GGA-PBE gives a (110)-oriented surface of lead tin telluride PbSnTe<sub>2</sub> (No. 123) (9.7 Å film) a mean nearest-neighbor separation of 3.175 Å, a slab thickness d between the centres of the outermost atoms of 6.525 Å and a minimum distance between any two atoms of 3.093 Å. PBE+D3(BJ) gives a 2D sheet of In<sub>6</sub>Se<sub>5</sub>S (No. 8) (2 layers) a mean nearest-neighbor separation of 2.624 Å, a vertical distance between the top and bottom atoms of 13.71 Å and a mean interlayer distance of 8.294 Å. GGA-PBEsol predicts that a (100)-oriented surface of tungsten ruthenium oxide WRuO<sub>4</sub> (No. 65) (6.8 Å film) has a mean nearest-neighbor separation of 1.893 Å, a slab thickness d between the centres of the outermost atoms of 6.684 Å and a minimum distance between any two atoms of 1.791 Å. GGA-PBEsol gives a (100)-oriented surface of lithium manganese arsenide LiMnAs (No. 129) (3.8 Å film) (remark: not the ground state) a mean nearest-neighbor separation of 2.397 Å, a slab thickness d between the centres of the outermost atoms of 2.300 Å and a minimum distance between any two atoms of 2.317 Å. GGA-PBE gives intermetallic CoAl<sub>2</sub> (001) (No. 10) (12.7 Å film) a mean nearest-neighbor separation of 2.499 Å, a slab thickness d between the centres of the outermost atoms of 11.15 Å and a minimum distance between any two atoms of 2.453 Å. GGA-PBE predicts that the (010) surface of TaTiO4 (Cmmm) (10.2 Å film) has a mean nearest-neighbor separation of 1.967 Å, a slab thickness d between the centres of the outermost atoms of 9.438 Å and a minimum distance between any two atoms of 1.872 Å. r²SCAN predicts that a 2D sheet of Al<sub>6</sub>Te<sub>3</sub>Se<sub>2</sub>S has a mean nearest-neighbor separation of 2.510 Å, a vertical distance between the top and bottom atoms of 5.023 Å, a length of lattice vector a of 6.750 Å, a mean interatomic distance between selenium and its 3 nearest neighbouring atoms of 2.513 Å and a mean interatomic distance between sulfur and its 3 nearest neighbouring atoms of 2.375 Å. GGA-PBEsol predicts that intermetallic WMo (100) (No. 65) (9.4 Å film) has a mean nearest-neighbor separation of 2.642 Å, a slab thickness d between the centres of the outermost atoms of 7.565 Å and a minimum distance between any two atoms of 2.610 Å. r²SCAN predicts that zinc-blende aluminum nitride (110) (6.2 Å film) has a mean nearest-neighbor separation of 1.817 Å, a slab thickness d between the centres of the outermost atoms of 4.594 Å and a minimum distance between any two atoms of 1.780 Å. GGA-PBEsol gives a (001)-oriented surface of CdO (cadmium oxide) (No. 225) (14.1 Å film) a mean nearest-neighbor separation of 2.349 Å, a slab thickness d between the centres of the outermost atoms of 11.78 Å and a minimum distance between any two atoms of 2.340 Å. GGA-PBE predicts that D022 vanadium trialuminide (100) (9.4 Å film) has a mean nearest-neighbor separation of 2.660 Å, a slab thickness d between the centres of the outermost atoms of 7.691 Å and a minimum distance between any two atoms of 2.582 Å. GGA-PBEsol predicts that a (10-10)-oriented surface of AgCl (silver chloride) (No. 186) (3.6 Å film) has a mean nearest-neighbor separation of 2.453 Å, a slab thickness d between the centres of the outermost atoms of 1.728 Å and a minimum distance between any two atoms of 2.453 Å. r²SCAN gives a (100)-oriented surface of magnesium zinc telluride MgZn<sub>2</sub>Te<sub>3</sub> (No. 44) (4.4 Å film) a mean nearest-neighbor separation of 2.597 Å, a slab thickness d between the centres of the outermost atoms of 2.634 Å and a minimum distance between any two atoms of 2.563 Å. GGA-PBE gives intermetallic Ti<sub>3</sub>MoCo<sub>2</sub> (110) (No. 42) (8.6 Å film) a mean nearest-neighbor separation of 2.429 Å, a slab thickness d between the centres of the outermost atoms of 7.405 Å and a minimum distance between any two atoms of 2.295 Å. r²SCAN gives Cd<sub>2</sub>SeTe (100) (No. 129) (8.3 Å film) a mean nearest-neighbor separation of 2.644 Å, a slab thickness d between the centres of the outermost atoms of 8.235 Å and a minimum distance between any two atoms of 2.580 Å. GGA-PBEsol predicts that Al<sub>2</sub>AsSb (11-20) (No. 160) (6.3 Å film) has a mean nearest-neighbor separation of 2.505 Å, a slab thickness d between the centres of the outermost atoms of 4.919 Å and a minimum distance between any two atoms of 2.432 Å. rev-vdW-DF2 gives a 2D sheet of BaSnPCl (No. 160) (4 layers) a mean nearest-neighbor separation of 2.920 Å, a vertical distance between the top and bottom atoms of 28.82 Å and a mean interlayer distance of 7.915 Å. r2SCAN+D3(BJ) gives a 2D sheet of BiSbSeTe<sub>2</sub> (No. 6) (2 layers) a mean nearest-neighbor separation of 2.921 Å, a vertical distance between the top and bottom atoms of 17.81 Å and a mean interlayer distance of 10.27 Å. GGA-PBE predicts that intermetallic Fe<sub>2</sub>CoPd (110) (No. 123) (7.8 Å film) has a mean nearest-neighbor separation of 2.469 Å, a slab thickness d between the centres of the outermost atoms of 5.909 Å and a minimum distance between any two atoms of 2.390 Å. GGA-PBEsol predicts that δ-Al<sub>3</sub>Ni<sub>2</sub> (0001) (9.7 Å film) has a mean nearest-neighbor separation of 2.403 Å, a slab thickness d between the centres of the outermost atoms of 8.131 Å and a minimum distance between any two atoms of 2.387 Å. GGA-PBE gives a (11-20)-oriented surface of zirconium titanium germanide ZrTiGe<sub>2</sub> (No. 187) (5.9 Å film) a mean nearest-neighbor separation of 2.573 Å, a slab thickness d between the centres of the outermost atoms of 4.529 Å and a minimum distance between any two atoms of 2.492 Å. GGA-PBEsol predicts that a (010)-oriented surface of gallium aluminum phosphide Ga<sub>5</sub>AlP<sub>6</sub> (No. 8) (5.8 Å film) has a mean nearest-neighbor separation of 2.335 Å, a slab thickness d between the centres of the outermost atoms of 4.263 Å and a minimum distance between any two atoms of 2.318 Å. GGA-PBEsol gives the (11-20) surface of Cr3TaCN3 (P3m1) (6.9 Å film) (remark: doubtful) a mean nearest-neighbor separation of 1.918 Å, a slab thickness d between the centres of the outermost atoms of 5.824 Å and a minimum distance between any two atoms of 1.827 Å. GGA-PBEsol predicts that a (10-10)-oriented surface of scandium aluminum nitride ScAlN<sub>2</sub> (No. 166) (4.4 Å film) has a mean nearest-neighbor separation of 1.932 Å, a slab thickness d between the centres of the outermost atoms of 3.938 Å and a minimum distance between any two atoms of 1.773 Å. GGA-PBEsol predicts that SrGaGeH (No. 156) (remark: doubtful) has a mean nearest-neighbor separation of 2.110 Å. GGA-PBE predicts that YZnAsO (100) (No. 129) (4.0 Å film) has a mean nearest-neighbor separation of 2.283 Å, a slab thickness d between the centres of the outermost atoms of 2.802 Å and a minimum distance between any two atoms of 2.122 Å. GGA-PBEsol predicts that the (010) surface of In3AlGaAs5 (Cm) (6.3 Å film) has a mean nearest-neighbor separation of 2.510 Å, a slab thickness d between the centres of the outermost atoms of 4.791 Å and a minimum distance between any two atoms of 2.424 Å. GGA-PBE predicts that a (11-20)-oriented surface of platinum nickel silicide PtNi<sub>2</sub>Si<sub>6</sub> (No. 164) (5.9 Å film) has a mean nearest-neighbor separation of 2.336 Å, a slab thickness d between the centres of the outermost atoms of 4.070 Å and a minimum distance between any two atoms of 2.295 Å. PBE+D3(BJ) gives a 2D sheet of Sb<sub>2</sub>Se<sub>3</sub> (antimony selenide) (No. 62) (3 layers) a mean nearest-neighbor separation of 2.681 Å, a vertical distance between the top and bottom atoms of 17.07 Å and a mean interlayer distance of 5.915 Å. GGA-PBE predicts that the (010) surface of MnNiP (Pnma) (5.2 Å film) has a mean nearest-neighbor separation of 2.267 Å, a slab thickness d between the centres of the outermost atoms of 3.696 Å and a minimum distance between any two atoms of 2.175 Å. GGA-PBEsol gives a (001) film of MgZnO2 (about 11 Å thick, with Mn for the outermost Zn) a mean nearest-neighbor separation of 2.104 Å, a vertical distance between the top and bottom atoms of 8.690 Å and a shortest interatomic distance between a substituted site and the remainder of the film of 2.118 Å. GGA-PBEsol predicts that a (11-20)-oriented surface of aluminum vanadium carbide AlVC<sub>2</sub> (No. 186) (6.6 Å film) has a mean nearest-neighbor separation of 1.873 Å, a slab thickness d between the centres of the outermost atoms of 5.243 Å and a minimum distance between any two atoms of 1.814 Å.